Computed values

AlTiN$_2$ [I4$_1$/amd], Ar at a vacancy trap on the Ti sublattice, Ar, neighbour shell 6 N/7 Ti/5 Al, one Al sitting on an Ti site instead of its own by PBEsol on rescaled r2SCAN geometries (remark: not checked against measurements; the small cell strains the interstitial, raising its energy; the lone vacancy reconstructs, with one Al atom moved from its own site to a site of Ti) -> interstitial Ar–vacancy binding energy without zero-point correction (positive = attractive) 5.04 eV, Ar–vacancy binding energy (relative to interstitial Ar, positive for attraction, with r2SCAN ZPE correction) 5.04 eV
rutile tin dioxide [P4$_2$/mnm], Mo substituting for Sn (MoSn), ground-state structure at each charge state q by HSE06 hybrid DFT (remark: not checked against measurements) -> lowest eigenvalue of the elastic dipole tensor in charge state +2, with the Fermi level at the VBM (positive for lattice expansion) -11.2 eV, middle principal elastic dipole moment at charge +2, Fermi level at VBM (sign convention: positive expands the crystal) -7.1 eV, largest principal value of the elastic dipole tensor in charge state +2 with the Fermi level at the VBM (positive for lattice expansion) 0.6 eV